DFT results

| crystal | space group | method | B_0 [GPa] |
|---|---|---|---|
| Ga3SiCN3 | P3m1 | r2SCAN+rVV10 | 208 |
| orthorhombic Zr3SiO | Cmcm | DFT (r2SCAN) | 162 |
| rhombohedral Y2Ni3Ir | R-3m | DFT (PBEsol) | 155 |
| Tl3AsSe3 | R3m | r2SCAN+rVV10 | 25 |
| monoclinic CaHoV2O6 | P2_1 | r2SCAN+U | 195 |
| alpha-BaCr2O7 | - | r2SCAN+U | 29 |
| Er2Mo2C3 | C2/m | DFT (r2SCAN) | 172 |
| Mg3Nb6O11 | P-3m1 | r2SCAN+rVV10 | 201 |